Simulation summary

In3GaP4 (P1), neutral In vacancy (site 2 of 3), 32-atom cell by DFT-PBEsol (remark: doubtful) → net spin magnetic moment per cell 0.358 μB, maximum site-projected spin moment 0.064 μB
Na$_3$AlP$_2$ (C2/c, no. 15), silicon substitutional on phosphorus, substituted fraction x = 1/8 by DFT (LDA) → net spin magnetic moment per cell 1 μB, maximum site-projected spin moment 0.579 μB
Si$_3$H, antimony substitutional on silicon (site 2 of 3) in a sheet, substituted fraction x = 1/24 by DFT-PBE (remark: doubtful) → net spin magnetic moment per cell 0.330 μB, maximum site-projected spin moment 0.008 μB
Zn$_4$SnSiO$_8$ (F$\bar{4}$3m, no. 216), nitrogen substitutional on oxygen (1-fold site), substituted fraction x = 1/32 by DFT-PBEsol → net spin magnetic moment per cell 1 μB, maximum site-projected spin moment 0.318 μB